First-principles data

TASK on r²SCAN geometries predicts that InGaZnO4 (R3m) doped with tantalum to 4.9×10²⁰ atoms/cm³ (4% of the indium sites) (gallium and zinc occupying different crystal layers, neutral dopant superlattice, r2SCAN cell parameters of the undoped host, SOC excluded) (remark: the same calculation in HSE06 missed its lab check; the mass is rough, as the band is strongly mixed) has an optical effective mass of the conduction electrons of 0.608 m_0 and a bare plasma energy of 1.49 eV.
TASK on r²SCAN geometries gives cubic SrTiO3 (Pm-3m) with W at 3.7% of the Ti positions and a dopant density of 6.2 × 10²⁰ /cm³ (without spin-orbit coupling, periodic arrangement of neutral dopant atoms, undoped bulk r2SCAN cell dimensions) (remark: the same calculation in HSE06 missed its lab check; the mass is rough, as the band is strongly mixed) an optical effective mass of the conduction electrons of 0.766 m_0 and a bare plasma energy of 1.50 eV.
TASK on r²SCAN geometries gives SnO2:I (P42/mnm, 2.08% of the O sublattice, [I] = 1.1×10²¹ cm⁻³) (neutral dopants repeated periodically, r2SCAN lattice constants of the undoped host, site symmetry m (C_s), SOC neglected) (remark: the same calculation in HSE06 missed its lab check; another form is close in energy, and other methods may prefer it) an optical effective mass of the conduction electrons of 0.415 m_0 and a bare plasma energy of 1.95 eV.
TASK on r²SCAN geometries predicts that substitutionally Ti-doped Zn2SnO4 (P4122) (6.25% of Zn sites, 1.5×10²¹ cm⁻³) (neutral dopant in a periodic supercell, site coordinated by 6 O, undoped r2SCAN lattice parameters, site symmetry 2, without SOC) (remark: the same calculation in HSE06 missed its lab check; the mass is rough, as the band is strongly mixed) has an optical effective mass of the conduction electrons of 0.560 m_0 and a bare plasma energy of 1.95 eV.